We ran r2SCAN on indium aluminum nitride (InAl3N4) (Cm, No. 8) (under uniaxial strain of +1.5% in the [010] direction) and found that its d_max from N to its first coordination shell is 2.126 Å and its average lateral strain is -0.382 %.
We ran PBE on Ti2N2O (Cmc2_1, No. 36) (under uniaxial strain of -1% in the [001] direction) and found that its d_max from N to its first coordination shell is 1.927 Å and its average lateral strain is 0.321 %.